Simulation summary

Task: estimate the optB86b-vdW on r2SCAN geometries result for vacancy-mediated La diffusion in AlRh (Pm-3m, cubic) (replacing aluminum, with an aluminum-site vacancy as its partner) (remark: not checked against measurements; an upper bound; activation energies built on it missed their lab check).
Answer: migration barrier (in all three dimensions) 1.95 eV and top of the highest hop in which the guest moves (above the lowest guest-vacancy pair) 0.22 eV